Computed values

Within DFT (r2SCAN), Zr$_{2}$InC MAX phase is found to have an elastic modulus c$_{11}$ of 265 GPa, an elastic modulus c$_{12}$ of 66.1 GPa, an elastic modulus c$_{13}$ of 62.3 GPa, an elastic modulus c$_{33}$ of 232 GPa and an elastic modulus c$_{44}$ of 78.7 GPa.
barium zinc germanide (Ba$_{2}$Zn$_{5}$Ge$_{3}$) [Ibam] was studied in DFT (r2SCAN), where its V/N equals 21.5 Å^3/atom.
Within DFT (r2SCAN), MnAu$_{2}$Zn$_{5}$ intermetallic [I4/mmm] is found to have a rigidity modulus of 38.6 GPa, a tensile modulus of 103 GPa, a negative ratio of transverse to axial strain of 0.34, a crystal density of 10.8 g/cm³, a bulk modulus under hydrostatic loading of 107 GPa and a universal anisotropy of 1.1.
Nd3Mn4Sn4 [Immm] was studied in DFT (r2SCAN) (remark: 4f moments left out), where its logarithmic volume derivative of the magnetic moment equals 0.40 and its bulk modulus under hydrostatic loading equals 69.7 GPa.